First-principles data

single layer of SnS-type SnSe, at +4% biaxial strain, relaxed from a polar start; r²SCAN+rVV10 (remark: not checked against measurements); minimum Sn–Se distance for 5-fold coordinated Sn: 2.69 Å; largest Sn–Se interatomic distance for Sn with 5 neighbours: 3.58 Å